Q: What does r2SCAN with HSE06 band edges give for substitutional Ga on the Ti site in rutile TiO2 [#136] (remark: this method missed its lab check)?
A: The lowest stable charge state is -1 e.

Q: What does rev-vdW-DF2 give for the elementary step Ta(CH3O)2* + * → Ta(CH3O)* + CH3O* on Al-terminated Al3Ta(110) (remark: this method puts whole depositions too far uphill)?
A: The ΔE of reaction with adsorbates at infinite separation is 0.27 eV.

Task: estimate the a collision-limit estimate on r2SCAN-D4//PBE0-D3(BJ) result for the gas-phase reaction ZnMe(iPr) → ZnMe + iPr (remark: not checked against measurements).
Answer: log10 of an upper bound on the high-pressure rate constant in s⁻¹ at 200 °C -7.3, log10 of an upper bound on the high-pressure rate constant in s⁻¹ at 300 °C -2.7 and log10 of an upper bound on the high-pressure rate constant in s⁻¹ at 400 °C 0.5

Q: What does r²SCAN give for Sc-doped rocksalt AlN with 45.8% of the cation sites substituted (zero external stress, random alloy modelled by one Al26Sc22N48 SQS) (remark: the same calculation in r2SCAN+rVV10 missed its lab check)?
A: The relative energy with respect to the wurtzite phase is 59.7 meV per formula unit.

Q: What does PBE0-D3(BJ) give for the gas-phase reaction Bi(OiPr)3 + NH3 → Bi(NH2)(OiPr)2 + iPrOH (remark: not checked against measurements)?
A: The ΔrH(298 K) is 35.0 kJ/mol and the entropy of reaction, ΔS_rxn (T = 298 K, P = 1 bar) is 54 J/(mol K).

Q: What does scalar-relativistic r2SCAN give for an isolated neutral Ti–Zr atom pair (best candidate found for the electronic ground state)?
A: The relative energy E_rel of the second-lowest vs. the lowest electronic configuration found at 1.1 Å is 0.04 eV, the relative energy E_rel of the second-lowest vs. the lowest electronic configuration found at 1.2 Å is 0.40 eV, the relative energy E_rel of the second-lowest vs. the lowest electronic configuration found at 1.3 Å is 0.54 eV, the relative energy E_rel of the second-lowest vs. the lowest electronic configuration found at 1.4 Å is 0.50 eV, the relative energy E_rel of the second-lowest vs. the lowest electronic configuration found at 1.5 Å is 0.48 eV and the relative energy E_rel of the second-lowest vs. the lowest electronic configuration found at 1.6 Å is 0.46 eV.

Q: What does transition-state theory on optB88-vdW//r2SCAN+rVV10 give for the reaction [C6H5N]H* + MoCp2H2 → [C6H5N]MoH(C5H5)2* + H2 (MoCp2H2 = bis(cyclopentadienyl)dihydridomolybdenum) at a full inhibitor layer of aniline (bound by aniline → C6H6N* + ½ H2; 2.6 per nm²) on clean Mo(110) (1.54 nm² surface unit cell, gas-phase pressure of 10 Pa) (remark: not checked against measurements; from a constrained structure, not a true saddle; with estimated vibrations)?
A: The log10[k(250 °C)/s⁻¹] for the adsorbed precursor state reacting is -17.7.

Task: estimate the PBE0-D3(BJ)/SMD//B3LYP-D4 result for the cleavage of the Ge–Si bond by aqueous OH⁻ in the Ge(OH)2F-SiH3 cluster model of SiGe (with 3 extra explicit water molecules and 1 M etchant, via an associative route other than the lowest route identified) (remark: this method missed its lab check; ωB97M-V's barriers for Ge and SiGe are far above those from measured etch rates).
Answer: Gibbs free energy barrier at 25 °C (largest rise from the reactants or any preceding minimum) 107.9 kJ/mol

Q: What does PBE0-D3(BJ)/SMD//B3LYP-D4 give for the reaction H2O2 + GeH(SiH3)3 → H2O + GeH(SiH3)2(OSiH3) in aqueous solution (in pure water, 1 M undissociated molecules, continuum solvation only) (remark: checked against only a few measurements)?
A: The Gibbs free energy of reaction at 25 °C is -389.5 kJ/mol.

Task: estimate the rev-vdW-DF2 result for the reaction Ru(C6H6)(chd)* → Ru(cyclo[CCHCHCHCHCH])(chd)* + H* on Ru(0001) precovered with 7.5 H per nm² (1.59 nm² cell, chd: 1,3-cyclohexadiene) (remark: this method missed its lab check on clean surfaces' barriers).
Answer: activation barrier relative to the adsorbed reactant 0.83 eV and TS energy shift, covered minus clean surface, gas-referenced 0.29 eV

Task: estimate the transition-state theory on r2SCAN+rVV10 result for SiH2I2 adsorbed on clean W(110) (1.13 nm² supercell) (remark: a lower, reacted state exists).
Answer: Arrhenius activation energy of molecular desorption at 250 °C 3.74 eV, log10 of the attempt frequency for molecular desorption in s⁻¹ at 250 °C 17.6, log10(k_des/s⁻¹) for molecular desorption at 150 °C -27.1, log10(k_des/s⁻¹) for molecular desorption at 250 °C -18.5, log10(k_des/s⁻¹) for molecular desorption at 350 °C -12.7 and log10(k_des/s⁻¹) for molecular desorption at 450 °C -8.6

Task: estimate the r2SCAN-D4//ωB97X-D3(BJ) result for the gas-phase dissociation n-C3F7 → C2F5 + CF2 (parent molecule: heptafluoropropyl radical) (remark: not checked against measurements).
Answer: bond dissociation energy (BDE) at 0 K 2.42 eV

Task: estimate the transition-state theory on rev-vdW-DF2//r2SCAN+rVV10 result for the reaction Ru(tmm)(CO)3 → Ru(tmm)(CO)2* + CO (Ru(tmm)(CO)3 = tricarbonyl(trimethylenemethane)ruthenium) at a full inhibitor layer of trichloro(propyl)silane (bound by Si(nPr)Cl3 + H* → SiC3H7Cl2* + HCl; 2.6 per nm²), less one molecule per cell, on a-Si3N4 with an areal density of 4.3 per nm² for NH2 and 4.3 per nm² for NH (1.16 nm² surface unit cell, gas-phase pressure of 10 Pa) (remark: not checked against measurements; an unconfirmed saddle; its edge-sharing tetrahedra may be unusually reactive; one patch of a glass that a learned potential made; the slab has a lower form; with estimated vibrations).
Answer: activation energy for reaction out of the adsorbed state from the Arrhenius equation at 250 °C 2.02 eV, log10[k(250 °C)/s⁻¹] for the adsorbed precursor state reacting -6.0, log10 of the reverse rate constant in s⁻¹ at 250 °C 11.1 and base-10 logarithm of the reactive sticking coefficient, 250 °C -20.4

Q: What does ωB97M-V//ωB97X-D3(BJ) give for the gas-phase abstraction Ni(acac)2 + CH3 → Ni(CH3C(O)CHC(CH2)O)(acac) + CH4 (acac: acetylacetonate) (remark: this method missed its lab check on transition metals' reaction enthalpies; a ground state's spin is unsure)?
A: The reaction enthalpy ΔHr (298 K) is -44.8 kJ/mol, the molar Gibbs energy change on reaction at 100 °C and a pressure of 1 bar is -41.4 kJ/mol, the molar Gibbs energy change on reaction at 200 °C and a pressure of 1 bar is -40.6 kJ/mol, the molar Gibbs energy change on reaction at 300 °C and a pressure of 1 bar is -39.6 kJ/mol and the molar Gibbs energy change on reaction at 400 °C and a pressure of 1 bar is -38.7 kJ/mol.

Q: What does ωB97X-D3(BJ) give for the transition state of the gas-phase ligand exchange SiBr4 + BH3 → SiHBr3 + BH2Br (singlet path)?
A: The abs(ν_imag) is 95 1/cm, the internuclear distance R(Si–B) of the additional bond between the two reactant fragments is 2.35 angstrom, the MBO(Si–B) for the additional bond between reactants 1 and 2 is 0.24 and the Hirshfeld charge of the first reactant fragment is 0.13 e.

Q: What does HSE give for an Al atom (bonded to 4 O at 1.75 to 1.78 Å; 4.2 Å into the amorphous Al2O3 from the interface) in a stack of amorphous Al2O3 on an amorphous InGa3Zn2O8 substrate (remark: one small model of the interface)?
A: The ground-state intrinsic atomic orbital charge q_IAO of Al is 1.38 e.

Q: What does HSE06 (partly with r2SCAN force constants) + T-matrix and Boltzmann transport give for substitutional Mo on the In site in InP (defect density 1e20 cm-3, +1 charge state, 2 unpaired spins, electron-phonon scattering not included) (remark: the same calculation in r2SCAN missed its lab check on dopants that give free carriers; the defect's scattering is probably a little low; leaves out scattering by the defect's spin or reorientation)?
A: The lattice thermal conductivity (LTC) at T = 200 K is 57.2 W m-1 K-1, the lattice thermal conductivity (LTC) at T = 400 K is 30.8 W m-1 K-1 and the lattice thermal conductivity (LTC) at T = 600 K is 20.5 W m-1 K-1.

Q: What does B3LYP-D4/C-PCM give for the aqueous cleavage of the Ti-O bond of Ti(OH)2F-OTi(OH)3 (a cluster model of TiO2) by acid hydrolysis with H3O⁺ (3 further explicit waters, etchant at 1 mol/L, hydrolysis) (remark: this method missed its lab check; the metal has fewer neighbors than in many solids, so may react far more easily than its film; the metal may hold too few waters; ωB97M-V's barriers on metals are below measured ones; forms with a further bridge, which can be much lower, were left out)?
A: The increase in Gibbs energy at 25 °C across the pair of points setting the barrier in ωB97M-V is 30.9 kJ/mol.

Q: What does HSE06 on r2SCAN geometries give for an O atom (bonded to 3 In and 1 Ga; 2.99 Å from the defect) at an O vacancy holding two H (charge 0; as two H on metals; the missing O was bonded to 1 In and 2 Ga; nearest metals Ga at 1.9 Å, Ga at 2.0 Å, In at 2.2 Å, In at 3.2 Å and Ga at 3.2 Å) in a-InGaO (In:Ga = 1:1) (remark: such values missed their lab check; a learned potential made the glass)?
A: The NQCC C_Q for ¹⁷O is 2.96 MHz.

Q: What does ωB97M-V/SMD//B3LYP-D4 give for the acid-hydrolytic rupture of the Si–N linkage of Si(OH)3-NH2 (a molecular model of silicon nitride) by H3O⁺ in aqueous media (1 further explicit water, etchant at 1 mol/L, associative path) (remark: this method missed its lab check; with so few waters the separated reactants lie too high, so the etchant seems too reactive; ωB97M-V's Si-N barriers are far below those from measured etch rates)?
A: The electronic part (gas phase) of the Gibbs activation barrier at 25 °C is 71.2 kJ/mol, the continuum solvation contribution to the Gibbs energy of activation at 25 °C is -16.5 kJ/mol, the zero-point correction to the Gibbs free energy barrier at 25 °C is -14.3 kJ/mol, the thermal enthalpy contribution to the Gibbs free energy of activation at 25 °C is 2.5 kJ/mol and the -TΔS term in the Gibbs free energy barrier at 25 °C is -6.8 kJ/mol.

Task: estimate the LAK on r2SCAN geometries result for an O atom (bonded to 2 In and 2 Zn; 3.35 Å from the defect) at interstitial H (charge -1; as a hydroxyl; nearest metals Ga at 2.4 Å, Ga at 2.4 Å, Zn at 2.6 Å, Zn at 3.1 Å and Zn at 3.1 Å) in amorphous InGaZnO4 (a-InGaZnO4) (remark: such values missed their lab check; a learned potential made the glass; metals trap two of the electrons, and in HSE06 such forms are almost never as stable as charge +1; includes a lasting rearrangement of the glass).
Answer: NQCC C_Q for ¹⁷O -3.50 MHz

Task: estimate the r2SCAN+rVV10 result for wurtzite AlN with 8.33% Mg and 4.17% V on the cation sublattice (zero external stress, random alloy modelled by one Al42Mg4V2N48 SQS) (remark: the same calculation in HSE06 missed its lab check).
Answer: theoretical VBM–CBM gap (counting any defect levels) 1.9 eV

Q: What does r2SCAN+rVV10 give for COS on bare NiSi(010), Miller indices referred to the Pnma cell with b as the short axis (associative (non-dissociative) adsorption at 0.89 nm⁻²) (remark: the thin slab distorts; the surface is metastable, as it has a lower form)?
A: The length of the shortest adsorbate-to-surface S-Ni bond is 2.40 angstrom, the length of the shortest adsorbate-to-surface S-Si bond is 2.33 angstrom, the length of the shortest adsorbate-to-surface C-Si bond is 1.90 angstrom, the length of the shortest adsorbate-to-surface O-Si bond is 1.79 angstrom, the maximum change in S–C bond length upon adsorption is 0.192 angstrom and the maximum change in C–O bond length upon adsorption is 0.156 angstrom.

Task: estimate the rev-vdW-DF2//r2SCAN+rVV10 result for the etch step (*Si)2(*SiF)SiF + F2(g) → (*Si)2SiF2 + *SiF2 (F2 breaking the Si-Si dimer bond) on mono-F-terminated Si(100)-(2×1) (one F bonded to each dimer atom) (1.18 nm² surface cell) (remark: not checked against measurements).
Answer: ΔE from the separated reactants to the product -8.01 eV